According to RPBE//rev-vdW-DF2, SiHOH* → SiOH* + H* on Mo(111) (remark: not checked against measurements) has a reaction energy (each species adsorbed separately) of -0.26 eV.
At the r2SCAN+rVV10//rev-vdW-DF2 level, the reaction Ru(tmm)* + O* → Ru(CH2C(CH)CH2)* + OH* on Ru(10-11) (tmm: trimethylenemethane) (remark: this method puts whole depositions too far uphill) shows a reaction energy (each species adsorbed separately) of 0.32 eV.